{"formula": "In4N2PAs", "sg": "P3m1", "xc": "HSE06", "D(E) averaged from about 0.2 eV below to about 0.2 eV above EF [states/eV per atom]": 0.076}